Simulation summary

HSE06 on r2SCAN geometries predicts that an In atom (bonded to 5 O; 3.79 Å from the defect) at an O vacancy holding two H (charge +2; as one H on metal and a hydroxyl; the missing O was bonded to 2 In and 1 Ga; nearest metals Ga at 1.9 Å, In at 2.2 Å, In at 2.2 Å, In at 3.4 Å and In at 3.7 Å) in amorphous In-Ga mixed oxide with a molar In-to-Ga ratio of 2:1 (remark: such values missed their lab check, which had only other elements; a learned potential made the glass; the sign means little, as η is near 1) has an indium-115 quadrupolar coupling C_Q of 374 MHz.

r2SCAN on HSE06 geometries predicts that a selenium dopant on an oxygen site in sapphire (Al<sub>2</sub>O<sub>3</sub>) (charge +1, spin 1/2, about C2 symmetry, nucleus: O with 4 Al at 1.87 to 2.01 Å, 2.68 Å from the atom with the most spin, mean of 2 alike) (remark: this charge is never the stable one; in a test radical the isotropic part was over 25% off the all-electron value) has a ¹⁷O isotropic hyperfine coupling constant of -13.1 MHz and a ¹⁷O anisotropic hfi parameter (A∥ − a)/2 of -8.43 MHz.

PBEsol ΔSCF on HSE06 geometries gives an Al atom (bonded to 4 O at 1.81 to 2.06 Å; 1.7 Å from the defect's centre; at the interface) at an O vacancy (charge -2; 0.5 Å into the amorphous HfO2 from the interface) in a stack of a-HfO<sub>2</sub>-coated a-Al<sub>2</sub>O<sub>3</sub> (remark: atoms' shifts narrowly missed their lab check; one small model of the interface; includes a wider rearrangement of the stack; the frozen core made Al's shifts 12% off in test molecules) an Al 2p BE shift (reference: mean peak position inside the amorphous Al<sub>2</sub>O<sub>3</sub>, defect absent) of -0.66 eV, an Al 2p ΔBE (initial-state part, ref. mean BE inside a-Al<sub>2</sub>O<sub>3</sub> without the defect) of 0.31 eV and an Al 2p final-state shift, referenced to the mean peak position in the interior of the pristine amorphous Al<sub>2</sub>O<sub>3</sub> of -0.97 eV.

DFT (r2SCAN) gives a pair made of an aluminum dopant on an yttrium site and a nitrogen dopant on an oxygen site in cubic Y<sub>2</sub>O<sub>3</sub> in #206 (defect charge +3, Y site with CN = 6, host d(Y–O) = 2.25–2.33 Å) (remark: such values missed their lab check, which had only other elements) an initial-state Y 3d core-level binding energy shift relative to the pristine crystal for an atom 3.0 Å from the defect center of 1.01 eV, an initial-state Y 3d core-level binding energy shift relative to the pristine crystal for an atom 3.4 Å from the defect center of 0.95 eV, an initial-state Y 3d core-level binding energy shift relative to the pristine crystal for an atom 3.6 Å from the defect center of 0.89 eV, an initial-state Y 3d ΔBE referenced to the defect-free host (1 atom, distance to defect center 3.7 Å, algebraic minimum over 2 nonequivalent sites at that distance) of 0.82 eV, an Y 3d BE(defective) − BE(pristine), initial state only, single atom, higher-valued of 2 kinds of site at 3.7 Å from the defect centre of 1.03 eV and an initial-state Y 3d core-level binding energy shift relative to the pristine crystal for an atom 4.3 Å from the defect center of 0.80 eV.

rev-vdW-DF2//r2SCAN+rVV10 predicts that the reaction AsH2C(CH3)3(g) + Cl* → AsHC(CH3)3* + HCl(g) (exchange with a surface group; the molecule's H atom bonds to the surface group's Cl atom, and the rest of the molecule stays on the surface) at a surface In atom on otherwise bare InAs(110) (adjacent As-H group, surface supercell of 1.57 nm²) (remark: not checked against measurements) has a pre-reaction adsorption energy, negative when bound of -0.90 eV and a reaction energy from separated reactants to separated products of 0.64 eV.

r2SCAN+rVV10//rev-vdW-DF2 predicts that CH<sub>2</sub>CH(O)CCH* + O* → CHCCH(CH)O* + OH* on Rh(100) (remark: not checked against measurements) has a reaction energy at infinite separation of the adsorbed species of -0.05 eV.

r2SCAN+rVV10//rev-vdW-DF2 predicts that the Al(CH<sub>3</sub>CH(CH<sub>2</sub>)CH<sub>3</sub>)Br<sub>2</sub> adsorbate on the Al-terminated ZrAl<sub>3</sub>(110) surface (D0₂₃ structure) (remark: the same calculation in rev-vdW-DF2 missed its lab check) has an adsorption energy E<sub>ads</sub> (negative = bound) of -2.26 eV and a formation energy relative to Al(s), HBr(g), CH<sub>4</sub>(g) and H<sub>2</sub>(g) of -1.63 eV.

PBEsol on r2SCAN geometries predicts that vacancy-mediated migration of magnesium in ZrN in #225 (on the Zr sublattice, in a pair with one Zr vacancy) (remark: not checked against measurements; activation energies built on it missed their lab check) has a 3D migration barrier of 4.26 eV and a highest saddle-point energy for solute jumps, relative to the most stable solute–vacancy pair of 2.32 eV.

rev-vdW-DF2 predicts that an adlayer of atomic Cu on Al/Cu-terminated θ-CuAl2(101) (slab area 1.41 × 10⁻¹⁴ cm² per cell) (remark: lies above a mixture of thinner and denser layers in rev-vdW-DF2) has an eΦ at an adsorbate coverage of 2.1 per nm² of 4.61 eV and a Bader net charge per adsorbed species (mean) at 2.1/nm² of -0.99 e.

HSE06//r2SCAN+rVV10 predicts that α-quartz SiO2(10-10) with 7.6 vicinal silanols per nm², after adsorbing 3.1 HCl per nm² (periodic surface cell, 1.31 nm² in area) has a valence band edge of the top half of the slab, referenced to the vacuum level of -9.10 eV and a local LUMO energy in the slab's upper half (vacuum level as zero) of -1.49 eV.

r2SCAN-D4//ωB97X-D3(BJ) predicts that the gas-phase reaction Hf(CH3O)3Cp + cyclo[NHSiH2NHSiH2] → Hf(NHSiH2NHSiH2OCH3)(CH3O)2Cp (second reactant: a molecular model of a silazane ring of two Si; surface modeled: silicon nitride) (remark: not checked against measurements; the new group bends back onto the metal, which a surface may not allow; a structure keeps a stray imaginary mode) has a H(products) − H(reactants) at 298 K of -100.0 kJ/mol.

ωB97M-V/SMD//B3LYP-D4 predicts that the transition state in the aqueous oxidation of the Ge-Ge bond of GeH3-GeH3 (a cluster model of germanium) by ClO⁻ (3 further explicit waters, etchant at 1 mol/L, one-step oxidation; at this point: 2 Ge-O bonds form, Ge-Ge breaks and O-Cl breaks) has a Wiberg bond index of the Ge–Ge bond to the leaving group of 0.71, a central Ge atomic charge (IAO) of 0.23 e, a q<sub>IAO</sub>(leaving Ge) of 0.47 e and a Wiberg bond order of the Ge–O bond being formed of 0.19.

DFT (r2SCAN) gives Zn on Ga's site next to a vacancy of Ga in wurtzite GaN in P63mc (net spin 1 μB at charge +1 and 0 μB at charge 0) (remark: the same atoms are lower as another defect) a mass-weighted lattice relaxation ΔQ between the +1 and 0 charge states of 1.53 amu^½ Å and a maximum displacement of any atom between the q = +1 and q = 0 geometries of 0.11 Å.

ωB97M-V/SMD//B3LYP-D4 with no outer waters gives aqueous [La(C2O4)(OH)(H2O)5] (distorted dodecahedral, singlet, ligand bound by 2 carboxyl O; ligand, in any protonation state: oxalate) an IAO net charge q(La) of 1.68 e, an intrinsic atomic orbital charge on the oxalate ligand of -1.58 e, an average IAO charge per water ligand of 0.10 e, a hydroxide ligand IAO charge of -0.61 e and an IAO partial charge of the most positively charged hydrogen atom of 0.425 e.

DFT (r2SCAN) gives the recoil ejection of N from the surface of β-Si3N4(0001) with 6.0 Si-H and 6.0 NH per nm² (kick along the outward normal to the N atom, which has 3 N-Si bonds to the surface and lies 1.01 Å below the highest atom, 1.50 nm² cell at 0 K) a mean length of its N-Si bonds to the surface before the kick of 1.73 Å, a Bader charge on the kicked N atom before the kick of -2.32 e and a mean partial charge from Bader analysis on the silicon attached to it before momentum transfer of 2.97 e.

DD-PBE0 predicts that interstitial O in amorphous In-Ga oxide (In:Ga = 3:1) (at a site where it rests at charge 0 as a peroxide ion, with O bonded to In at 2.16 Å, In at 2.25 Å, In at 2.45 Å, and O bonded to Ga at 2.01 Å, In at 2.10 Å) (remark: a learned potential made the glass; not checked against measurements, and a related check on crystals missed; a single hole may be bound too weakly; one site in one model; a lower form of another sort isn't counted) has a (-1/-2) thermodynamic transition level above the valence band edge of 1.24 eV.